Computed values

rMS-RPBEl predicts that HfTa4NbC6 (P3m1) has a mean atomic volume of 11.3 Å³/atom. AM05 predicts that Y2TiMoO8 (I-4) has a computed direct band gap of 2.501 eV. hybrid DFT (HSE06) predicts that orthorhombic La₄CS₂ (Cmmm) has an E_f of -1.43 eV per atom. DFT (PBEsol) gives tetragonal SnSi₅C₆ (P4̄m2) a computed band gap of 1.03 eV. hybrid DFT (HSE06) predicts that La2YO3 (P-3m1) (+2.4% biaxial strain in the (0001) plane, other dimensions held) has a DOS within ~0.2 eV of EF of 0.419 states/eV per atom, an elastic strain energy of 15.69 meV per atom and an average in-plane stress (tensile positive) of 6.405 GPa. DFT (PBEsol) gives monoclinic intermetallic RhPt₅ (C2/m) (remark: without LO-TO splitting) an ω_max(Γ) of 214 cm^-1. DFT (r2SCAN) predicts that tetragonal Mn₂OSe (I4̄2d) (remark: not the ground state) has a crystal density of 4.578 g/cm^3, a mean nearest-neighbour distance of 2.196 Å, a lattice parameter along the a axis of 5.361 Å, a unit-cell parameter c of 10.34 Å and a mean distance between the manganese site and the 2 closest atoms of 2.071 Å. DFT (r2SCAN) predicts that orthorhombic Sr₄SeS₃ (Cmmm) (remark: doubtful) has a CBM effective mass of 0.41 m_e. PET-OMAD-S (machine-learned potential) predicts that tetragonal scandium hafnium tin carbide Sc₂HfSnC (P4/mmm) has an E_f of -0.77 eV per atom. DFT (PBEsol) gives monoclinic barium carbide (C2/c) a mean atomic volume of 22.5 Å³/atom. DFT (PBEsol) predicts that Rb2KAu3Sb2 (R-3m) (at 2 GPa) has a mean atomic volume of 29.1 Å³/atom. r²SCAN+D3(BJ) predicts that trigonal Ti₂S₃Te (P3m1) has a crystal density of 4.214 g/cm^3, a mean nearest-neighbour distance of 2.472 Å, a lattice parameter along the a axis of 3.481 Å, a unit-cell parameter c of 12.00 Å and a mean distance between the titanium site and the 6 closest atoms of 2.506 Å. In the lab, unstrained MnPd (P4/mmm) shows an ordered moment of 4.4 μB (for Mn, neutron diffraction). SCAN gives B2 MnPd (Pm3̄m) (biaxially strained by +2.4% in the (001) plane, cell otherwise fixed) (remark: not the ground state) a DOS within ~0.2 eV of EF of 0.482 states/eV per atom, a spin polarization near EF of -41.28 % and a largest single-site spin moment (m_max) of 4.192 μ_B. r²SCAN+SOC gives monoclinic WSSe (C2/m) a DOS within ~0.2 eV of EF of 0.318 states/eV per atom. hybrid DFT (HSE06) predicts that tetragonal Sr₂GeTe₂F₂ (P4̄m2) has a computed band gap of 1.50 eV. rVV10 gives Ni2CuAgC8N8 (Amm2) (remark: doubtful) a mean atomic volume of 15.9 Å³/atom. DFT (PBEsol) predicts that trigonal LaY₂NO₂ (P3̄m1) has a c-axis resistivity–mean free path product of 21.38 10⁻¹⁶ Ω m², a Voigt-Reuss-Hill Poisson ratio ν_VRH of 0.231, a vL (polycrystal) of 6.535 km s⁻¹, an isotropic aggregate VS of 3.866 km s⁻¹ and a θD from the mean sound velocity of 520.7 K. HSE12s+SOC predicts that cubic intermetallic CuLi (Pm3̄m) has a mean atomic volume of 13.4 Å³/atom. DFT (r2SCAN) predicts that Pb2CdS2Se (Cm) (+1% biaxial strain in the (001) plane) has a static εr of 38.4. DFT (PBEsol) predicts that monoclinic yttrium silver selenide YAgSe₂ (C2/m) has a mean atomic volume of 24.8 Å³/atom. DFT (PBEsol) gives HgPb3Se3Te (R3m) (at 8 GPa) a mean atomic volume of 23.5 Å³/atom. PET-OMat-S (machine-learned potential) predicts that MgPd2Sn (Fm-3m) has a mean atomic volume of 17.3 Å³/atom. vdW-DF2 gives orthorhombic barium gallium silicide Ba₂GaSi (Amm2) a DOS within ~0.2 eV of EF of 0.814 states/eV per atom and an avg. Fermi velocity vF of 2.048 10⁵ m/s. r²SCAN+D4 predicts that orthorhombic Zn₂CdSe₂Te (Cmc2₁) (remark: without LO-TO splitting) has an ω_max(Γ) of 217 cm^-1.